Simulation summary

magnesium oxide in Fm-3m, cubic, Os substitutional on Mg (Os(Mg)), charge -1, spin 1/2, about D4h symmetry, nucleus: Mg with 6 O at 1.90 to 2.13 Å, 4.33 Å from the atom with the most spin, mean of 2 alike | HSE06 hybrid DFT (remark: the isotropic part lacks core polarization) | A_iso(²⁵Mg) -9.78 MHz | b(²⁵Mg) = (A∥ − a)/2 -0.54 MHz